DFT results

1. BaLaNbVO6 in P-421m, double counting: fixed, kelvin: 600, wavelength: 555: r2SCAN+DMFT at 600 K with no U on the anions and a fixed double counting paramagnet's gap in DMFT's optics 0.0 eV, daylight transmittance of a metal's 10 nm film by DMFT 83 %
2. Na3Ti4O8 in R-3m, double counting: following, bands: r2scan, kelvin: 600, wavelength: 633: r2SCAN+DMFT at 600 K with no U on the anions paramagnet's gap in DMFT's optics 0.0 eV, reflectance at 633 nm by DMFT 5 %, absorption coefficient at 633 nm by DMFT 3.8 per μm, weight of the conductivity under 0.5 eV by DMFT, as a share of the bands' 65 %, solar absorptance of a metal's flat surface by DMFT 77 %, daylight transmittance of a 10 nm film by DMFT 95 %
3. SrMnSn in P4/nmm, double counting: fixed, bands: r2scan, kelvin: 600, wavelength: 5000: r2SCAN+DMFT at 600 K with a fixed double counting paramagnet's gap in DMFT's optics 0.0 eV, reflectance at 5000 nm by DMFT 54 %, absorption coefficient at 5000 nm by DMFT 6.4 per μm, weight of the conductivity under 0.5 eV by DMFT, as a share of the bands' 37 %, solar absorptance of a flat surface by DMFT 56 %, daylight transmittance of a metal's 10 nm film by DMFT 36 %
4. Mn2NSe in I-42d, double counting: fixed, bands: r2scan, kelvin: 600, wavelength: 5000: r2SCAN+DMFT at 600 K with no U on the anions and a fixed double counting paramagnet's gap in DMFT's optics 0.0 eV, reflectance at 5000 nm by DMFT 73 %, absorption coefficient at 5000 nm by DMFT 16.3 per μm, weight of the conductivity under 0.5 eV by DMFT, as a share of the bands' 47 %, solar absorptance of a flat surface by DMFT 52 %, daylight transmittance of a metal's 10 nm film by DMFT 40 %
5. MgTi2N3 in Immm, double counting: following, bands: r2scan, kelvin: 600, wavelength: 5000: r2SCAN+DMFT at 600 K with no U on the anions paramagnet's gap in DMFT's optics 0.0 eV, reflectance at 5000 nm by DMFT 95 %, absorption coefficient at 5000 nm by DMFT 42.5 per μm, weight of the conductivity under 0.5 eV by DMFT, as a share of the bands' 90 %, solar absorptance of a flat surface by DMFT 59 %, daylight transmittance of a metal's 10 nm film by DMFT 72 %
6. Sr2LaTi3O9 in P-3c1, double counting: following, bands: r2scan, kelvin: 600, wavelength: 5000: r2SCAN+DMFT at 600 K with no U on the anions paramagnet's gap in DMFT's optics 0.0 eV, reflectance at 5000 nm by DMFT 92 %, absorption coefficient at 5000 nm by DMFT 23.6 per μm, weight of the conductivity under 0.5 eV by DMFT, as a share of the bands' 82 %, solar absorptance of a flat surface by DMFT 80 %, daylight transmittance of a metal's 10 nm film by DMFT 94 %
7. MnFeSi2 in Fm-3m: r2SCAN+DMFT at 600 K with a fixed double counting paramagnet's gap in DMFT's optics 0.0 eV, reflectance at 5000 nm by DMFT 95 %, solar absorptance of a flat surface by DMFT 49 %
8. Sc2TiN3 in C2/m, double counting: following, bands: r2scan, kelvin: 600, wavelength: 633: r2SCAN+DMFT at 600 K with no U on the anions paramagnet's gap in DMFT's optics 0.0 eV, daylight transmittance of a 10 nm film by DMFT 76 %
9. Sr5Ru2O9 in I4/mmm, double counting: following, bands: r2scan, kelvin: 600, wavelength: 633: r2SCAN+DMFT at 600 K with no U on the anions paramagnet's gap in DMFT's optics 0.0 eV, reflectance at 633 nm by DMFT 11 %, absorption coefficient at 633 nm by DMFT 5.7 per μm, weight of the conductivity under 0.5 eV by DMFT, as a share of the bands' 78 %, solar absorptance of a metal's flat surface by DMFT 71 %, daylight transmittance of a 10 nm film by DMFT 84 %
10. Mg4Ni6Ge2AsO16 in R3m, double counting: following, bands: r2scan, kelvin: 600, wavelength: 5000: r2SCAN+DMFT at 600 K with no U on the anions paramagnet's gap in DMFT's optics 0.0 eV, reflectance at 5000 nm by DMFT 89 %, absorption coefficient at 5000 nm by DMFT 19.0 per μm, weight of the conductivity under 0.5 eV by DMFT, as a share of the bands' 59 %, solar absorptance of a metal's flat surface by DMFT 85 %, daylight transmittance of a metal's 10 nm film by DMFT 95 %
11. Cs5Co9ZnAs10 in I-4, double counting: fixed, bands: r2scan, kelvin: 600, wavelength: 5000: r2SCAN+DMFT at 600 K with no U on the anions and a fixed double counting paramagnet's gap in DMFT's optics 0.0 eV, reflectance at 5000 nm by DMFT 74 %, absorption coefficient at 5000 nm by DMFT 24.0 per μm, weight of the conductivity under 0.5 eV by DMFT, as a share of the bands' 100 %, solar absorptance of a flat surface by DMFT 59 %, daylight transmittance of a metal's 10 nm film by DMFT 55 %
12. Fe4GaGeTe3 in P-3m1, double counting: fixed, bands: r2scan, kelvin: 600, wavelength: 5000: r2SCAN+DMFT at 600 K with no U on the anions and a fixed double counting paramagnet's gap in DMFT's optics 0.0 eV, reflectance at 5000 nm by DMFT 68 %, absorption coefficient at 5000 nm by DMFT 13.7 per μm, weight of the conductivity under 0.5 eV by DMFT, as a share of the bands' 72 %, solar absorptance of a flat surface by DMFT 58 %, daylight transmittance of a metal's 10 nm film by DMFT 39 %